When Al(EtCp)Cl2 adsorbed on Al/Ni-terminated NiAl(110) is calculated with rev-vdW-DF2, the shortest Al-Ni distance (adsorbate Al, surface Ni) is 2.31 Å, the shortest bond from adsorbate Al to surface Al is 3.00 Å, the shortest Cl-Al distance (adsorbate Cl, surface Al) is 2.49 Å, the maximum C-C bond length within the adsorbate is 1.53 Å, the internal Al-C bond length of the adsorbate is 2.03 Å and the longest Al–Cl bond in the adsorbed species is 2.30 Å.
When AlEt3 adsorbed on bare NiSi(010), in the setting Pnma, whose b is the shortest axis (coverage 0.89 × 10¹⁴ cm⁻², molecular state) is calculated with r2SCAN+rVV10 (remark: the thin slab distorts; the surface is metastable, as it has a lower form; at best metastable, as a reacted form is lower in r2SCAN+rVV10), the shortest adsorbate–surface Al–Ni distance is 2.45 Å, the shortest adsorbate–surface C–Ni distance is 2.10 Å, the largest change in Al-C bond length on adsorption is 0.247 Å, the largest change in C-H bond length on adsorption is 0.024 Å and the maximum change in C–C bond length upon adsorption is -0.018 Å.
When adsorbed AlH3(N(CH3)3) on Ni(111) is calculated with rev-vdW-DF2, the shortest Al-Ni distance (adsorbate Al, surface Ni) is 2.27 Å, the shortest H-Ni distance (adsorbate H, surface Ni) is 1.56 Å, the internal Al-N bond length of the adsorbate is 2.00 Å, the internal C-N bond length of the adsorbate is 1.49 Å and the internal Al-H bond length of the adsorbate is 1.84 Å.